Calculated properties

| Formula | Symmetry | Case | Functional | Remark | Result |
|---|---|---|---|---|---|
| LaZr4SbN2 | Cmcm, No. 63 | - | r²SCAN | - | magnetization M 0.0 Bohr magnetons per atom |
| ZnGeTeO6 | P312, No. 149 | neutral vacancy on the O sublattice (V_O), O-rich regime | r²SCAN | - | E_form 2.8 eV |
| Al7TiV7BO28 | P1, No. 1 | - | HSE06 | - | average volume per atom 11 Å3/atom |
| CuAlGe2N4 | Pc, No. 7 | (0 1 0) face | r²SCAN | - | surface energy per unit area 1.8 J m-2 |
| UHf3C4 | Cmmm, No. 65 | (1 0 0) face | RPBE | on the UHfC2 side of (100), next to C, Hf and U | activation barrier Ea for dissociating gaseous N2 on the surface, calculated with the RPBE functional 1.05 eV; RPBE dissociative adsorption energy of N2 (adjacent fragments) -1.21 eV |
| Zn4TeSe2S | I-42m, No. 121 | - | HSE06 | - | calculated direct band gap 2.33 eV; calculated Eg (with SOC) 2.19 eV; volumetric mass density 5.09 g cm⁻³; energy above the lowest-energy combination of other phases 22 meV per atom |
| InAlS3 | P61, No. 169 | (10-10) face | r²SCAN | - | surface energy per unit area 0.5 J m-2 |
| holmium monosilicate | P21/c, No. 14 | - | r²SCAN | 4f moments left out | magnetization M 0.0 Bohr magnetons per atom |
| Zn19Sn(CN2)20 | P1, No. 1 | - | r²SCAN | - | average volume per atom 13 Å3/atom |
| La2AlIrO6 | P21/c | (112) surface | r²SCAN | - | surface energy per unit area 1.5 J m-2 |
| RbAuO | I4/mmm | - | r²SCAN | - | volumetric mass density 6.86 g cm⁻³; energy above the lowest-energy combination of other phases -78 meV per atom; cohesive energy (E_coh) 3.27 eV per atom |
| CsZnSi3As5 | P2221, No. 17 | - | HSE06+D3 | - | calculated band gap 0.0 eV |
| CaMg2Pt | Pnma | - | r²SCAN | - | bulk elastic modulus 60 GPa |
| RhTi23O48 | Cm | - | r²SCAN+U | the magnetic order is undecided | maximum on-site magnetic moment 0.45 Bohr magnetons |
| PdCu3Ga2 | P-3m1 | - | r²SCAN | - | magnetization M 0.0 Bohr magnetons per atom |
| MgZnS2 | R3m | - | HSE06 | - | heat of formation -1.3 eV per atom |